Q: What does r2SCAN give for one impact of a neutral 75 eV Ar atom on fluorine-terminated silicon (100) in the 2×1 reconstruction (one F at each end of every dimer) (perpendicular incidence, path 1.31 Å from one Si lying 2.5 Å below the top and 0.63 Å from a second Si lying 3.9 Å below the top, slab temperature 0 K, at the time of largest force on the projectile) (remark: not checked against measurements; one trajectory, not a mean)?
A: The potential energy (relative to the slab at rest and the projectile far away) is 32.95 eV.